In3Te4 (space group R-3m) | HSE06+D3(BJ) | theoretical VBM–CBM gap: 0.00 eV